Formula, Space group, Theory, Polycrystalline shear wave velocity [km s⁻¹], Debye temperature from elastic constants [K]
KBiIn2I5Cl, "P1, #1", DFT-PBEsol, 0.650, 62.78
tungsten aluminum indium oxide (W2AlInO8), "Cm, #8", DFT-PBEsol, 3.654, 548.0
scandium oxysulfide (Sc2O2S), "C2/c, #15", DFT-PBEsol, 3.444, 483.3
CdPb3Sn2S6, Pm, DFT-PBEsol, 1.926, 221.4
MgPd2O3, Immm, DFT-PBEsol, 1.883, 290.3
Ge2Sn2Si3C, Amm2, DFT-HSE06, 3.478, 412.8
Hf6Nb2CrIn3, Cmmm, MACE-MPA-0 (machine-learned potential), 1.862, 227.9
lead germanide (PbGe3), "C2/m, #12", DFT-PBEsol, 1.991, 220.2
Sc2SnSe3S, "Cm, #8", DFT-PBEsol, 2.328, 264.0
Ca4Mg2BiAsSb2, Pm, DFT-PBEsol, 2.343, 254.8
ScSbO4, P21/c, DFT-r2SCAN, 4.389, 637.9
Mg3La3Cu2AuZn3, "Imm2, #44", PET-OMat-S (machine-learned potential), 1.561, 187.8